[r2SCAN] CaBi2Se4 [R-3m]: shear modulus = 16 GPa, Young modulus = 40 GPa